DFT results

freestanding Hf₀.₅Zr₀.₅O₂ membrane with (001) faces and 8 cation layers, derived from the tetragonal P42/nmc polymorph, indexing cell 3.6 × 3.6 × 5.2 Å, alternate-plane Hf/Zr order, substitution per face: 2 × (2 F for one O) per 26 Å²; one-shot HSE06 on r2SCAN+rVV10 orbitals and geometries (remark: not checked against measurements; it may have no barrier to the lower form; only metastable; the k-mesh can miss a band edge); bulk-based electron affinity of the surface with the higher vacuum level: 3.48 eV; EA (bulk band edge, lower-vacuum-level surface): 3.44 eV
Pca2_1 ZrO₂ (101) slab in vacuum (8 cation layers), polar along c, each face carrying 3 NH in place of 3 O per 37 Å²; one-shot HSE06 on r2SCAN+rVV10 orbitals and geometries (remark: not checked against measurements; it may have no barrier to the lower form; sensitive to the arrangement of H; only metastable; the k-mesh can miss a band edge); EA (bulk band edge, positive polar face): 0.25 eV; electron affinity (EA) based on the bulk conduction band edge, on the face with negative polarisation charge: 1.78 eV
unsupported (110) slab of rutile TiO₂ (space group P42/mnm) containing 6 cation layers, 2×1 cell, bare, 2 Y_Ti + 1 V_O per 38 Å² cell, dopants in the second cation layer; one-shot HSE06 on r2SCAN+rVV10 orbitals and geometries (remark: not checked against measurements; one-shot gaps come out too wide in this compound; the k-mesh can miss a band edge); E_vac − E_CBM at the surface near the dopants: 4.60 eV; electron affinity Eea of the film face away from the dopants: 4.36 eV; calculated band gap Eg (counting any surface states): 4.02 eV
a free-standing (110) film of 4 cation layers cut from rutile (P42/mnm) SnO2, 2×1 cell, with 2 × (O added as a peroxide) on each face per 43 Å² cell; one-shot HSE06 on r2SCAN+rVV10 orbitals and geometries (remark: not checked against measurements; the k-mesh can miss a band edge); E_vac − E_CBM(bulk) averaged over both faces: 6.55 eV